AlGaPtO5 (Cc, No. 9) by r²SCAN -> atomic volume 10.0 A^3/atom
V7Si4Se18 (C2/m, No. 12) by r2SCAN+rVV10 -> atomic volume 22.0 A^3/atom
YRhZnSi (P212121) by r²SCAN -> atomic volume 17.2 A^3/atom
Ba2Ag2WTe5 (R-3m) by r²SCAN -> atomic volume 33.5 A^3/atom
AgMg3Sb3 (R-3m, No. 166) by r2SCAN+rVV10 -> atomic volume 25.0 A^3/atom
NiCr3Zr2 (Cmcm, No. 63) by r²SCAN -> atomic volume 15.9 A^3/atom
RuGe2 (C2/m, No. 12) by r²SCAN -> atomic volume 15.6 A^3/atom
Ni2WO6 (P-1) by r2SCAN+U -> atomic volume 10.7 A^3/atom
InTbSb2 (P21/m, No. 11) by r2SCAN+rVV10 -> atomic volume 26.9 A^3/atom
K8MnGa4Al3O20H4 (P1, No. 1) by r²SCAN -> atomic volume 14.9 A^3/atom
V3AlBi (I4/mmm) by r2SCAN+rVV10 -> atomic volume 17.6 A^3/atom
MoMn2MgO6 (R-3m, No. 166) by r2SCAN+U -> atomic volume 11.0 A^3/atom
Co3NbP2 (I4/mmm, No. 139) by r2SCAN+rVV10 -> atomic volume 11.9 A^3/atom
AlLiB4C4 (P21/c, No. 14) by r²SCAN -> atomic volume 8.3 A^3/atom
K7P3 (R-3m, No. 166) by r2SCAN+rVV10 -> atomic volume 31.8 A^3/atom
Zn2TeSe (R3m) by r2SCAN+rVV10 -> atomic volume 25.2 A^3/atom